First-principles data

the reaction Ir(C2H4)2(acac)* → Ir(C2H4)2* + acac* on Ir(211) precovered with 7.7 NH per nm² (1.82 nm² cell, acac: acetylacetonate) was studied in rev-vdW-DF2 (remark: the barrier may be far too high, as the path may not begin at the reactant's lowest pose; DFT didn't follow the whole path), where its breaking Ir-O bond distance at the TS equals 2.28 angstrom, its ν_imag of the transition state (magnitude, slab frozen) equals 75 cm-1, its net Bader charge of the adsorbate at the transition state equals -0.27 e and its ZPE difference between transition state and initial state equals -0.04 eV.